{"compound": "initially bare amorphous HfO2, after adsorbing 2.5 HBr per nm²", "system": "reaction HBr(g) → HBr(surface, split or whole), 1.20 nm² cell", "method": "r²SCAN+rVV10", "remark": "not checked against measurements; a rebuilt layer, which a real surface needn't reach; one patch of a glass that a learned potential made", "mean reaction energy (from zero up to this coverage) [eV]": -2.17, "mean reaction energy (from 0.8 per nm² up to this coverage) [eV]": -1.86}
{"compound": "initially unpassivated aluminum (111) surface with chlorine adsorbed to an areal density of 3.6 atoms/nm²", "system": "reaction HCl(g) → Cl(surface) + 1/2 H2(g), 0.83 nm² cell", "method": "rev-vdW-DF2//r²SCAN+rVV10", "remark": "r2SCAN+rVV10 missed its lab check; a rebuilt layer, which a real surface needn't reach", "mean reaction energy (from zero up to this coverage) [eV]": -1.24}
{"compound": "initially unpassivated copper (100) surface with hydrogen adsorbed to an areal density of 11.8 atoms/nm²", "system": "reaction 1/2 H2(g) → H(surface), 1.01 nm² cell", "method": "rev-vdW-DF2//r²SCAN+rVV10", "remark": "r2SCAN+rVV10 missed its lab check", "mean reaction energy (from zero up to this coverage) [eV]": -0.12, "mean reaction energy (from 7.9 per nm² up to this coverage) [eV]": -0.09}
{"compound": "half-OH, half-H terminated Si(100)-(2×1) surface (one of each per dimer, every OH on the same side of the row) with F in place of 3.4 OH per nm²", "system": "reaction OH(surface) + 1/2 F2(g) → F(surface) + 1/2 O2(g) + 1/2 H2(g), 1.18 nm² cell", "method": "RPBE//r²SCAN+rVV10", "remark": "r2SCAN+rVV10 missed its lab check on metals", "mean reaction energy (from zero up to this coverage) [eV]": -0.74}